DFT results

Compound & Space group & Case & Theory & Remark & Ordinary R_H at 295 K (H ∥ a, low-field limit, negative if electron-like) [×10⁻¹⁰ m³/C] & 295 K ordinary Hall coeff. (low field, B along b, − for electrons, + for holes) [×10⁻¹⁰ m³/C] & R_H (ordinary, B → 0, B ∥ c, T = 295 K, negative if electron-like) [×10⁻¹⁰ m³/C] & Direction-averaged ordinary low-field Hall coefficient R_H at 295 K (negative for electrons) [×10⁻¹⁰ m³/C] \\
\hline
Ge2PtY & Immm & structure optimized with r2SCAN, axes chosen so that c > b > a & r2SCAN + Boltzmann transport with a constant relaxation time & this method missed its lab check on Hall coefficients for a constant mean free path; so anisotropic that a polycrystal's value can lie far from the mean & 8.61 & 3.30 & 7.65 & 6.52 \\
GeLuPd & Imm2 & at the r2SCAN equilibrium geometry, lattice constants ordered a < c < b & HSE06 + Boltzmann transport with a constant mean free path & the same calculation in r2SCAN missed its lab check; so anisotropic that a polycrystal's value can lie far from the mean & 0.461 & 6.85 & 3.33 & 3.55 \\